Computed values

At the HSE06 on r2SCAN geometries level, a Zn atom (bonded to 4 O; 2.74 Å from the defect) at interstitial H (charge -1; as H on metal; nearest metals In at 1.8 Å, In at 2.0 Å, Ga at 2.7 Å, Zn at 2.7 Å and Zn at 3.0 Å) in amorphous InGaZnO4 (remark: such values missed their lab check; a learned potential made the glass; usually not the lowest form at this charge; includes a lasting rearrangement of the glass) shows a quadrupole coupling C_Q of ⁶⁷Zn of 18.0 MHz. At the HSE06 on r2SCAN geometries level, a Zn atom (bonded to 4 O; 3.62 Å from the defect) at interstitial H (charge +1; as a hydroxyl; nearest metals Zn at 2.5 Å, Zn at 2.6 Å, In at 2.6 Å, In at 2.6 Å and In at 2.8 Å) in non-crystalline In–Ga–Zn oxide with [In]:[Ga]:[Zn] = 5:1:6 (remark: such values missed their lab check; a learned potential made the glass) shows a quadrupole coupling C_Q of ⁶⁷Zn of 19.9 MHz.